Computed values

DFT-PBEsol run on hydroxylated m-HfO2(-111) with 2.3 terminal and 2.3 bridging OH groups per nm², band of the O-H stretch of hydrogen-bonded OH bonded to two Hf (one mode per cell) at the reacting site after the step O-H* + HfCl4 → O-HfCl3* + HCl, 1.3 nm² cell (remark: such values missed their lab check in r2SCAN+rVV10; the product may have lower forms) finished: harmonic wavenumber = 2561 cm-1
rev-vdW-DF2 run on OH-terminated α-cristobalite SiO2(101) with 4.9 single Si-OH groups per nm², band of the Si-O stretch of OH bonded to Si (mixed with the bend of OH bonded to Si; motion of the slab's own bonds; 4 modes per cell) at the reacting site before the step O-H* + InMe3 → O-InMe2* + CH4, 1.6 nm² cell (remark: such values missed their lab check in r2SCAN+rVV10) finished: harmonic wavenumber (intensity-weighted mean) = 893 cm-1
r²SCAN+rVV10 run on clean p(2×2)-reconstructed Si(100) surface with asymmetric dimers, gain peak (mostly the umbrella of CH3 bonded to Si) in the infrared difference spectrum (after less before, reacting groups only, field normal to the surface, 20 cm-1 line width) of the step SiMe3(NMe2) → SiMe3* + NMe2*, 1.2 nm² cell (remark: the product may have lower forms) finished: harmonic wavenumber = 1248 cm-1
r²SCAN+rVV10 run on β-Si3N4(0001) covered with NH2 (6.0 nm⁻²) and NH (6.0 nm⁻²), gain peak (mostly the rock of CH3 bonded to N) in the infrared difference spectrum (after less before, reacting groups only, field normal to the surface, 20 cm-1 line width) of the step N-H* + SiMe2(NMe2)2 → N-SiMe2(NMe2)* + HNMe2, 1.5 nm² cell (remark: such values missed their lab check in r2SCAN+rVV10; the product may have lower forms) finished: harmonic wavenumber = 1293 cm-1